When a surface Ru atom (bonded to 2 H and 9 Ru; level with the adsorbate-free surface's top heavy atom; one of 2 alike) beside reacted NH2 (turned into NH3 (with H from the slab, on Ru)) on Ru(0001) with one fcc-bound H atom per top-layer Ru atom (adsorbate coverage of 0.99 per nm²) is calculated with r2SCAN+rVV10 (remark: other products may be lower), the shortest bond length Ru-H is 1.87 Å, the longest bond length Ru-H is 1.89 Å, the shortest bond length Ru-Ru is 2.57 Å and the longest bond length Ru-Ru is 2.71 Å.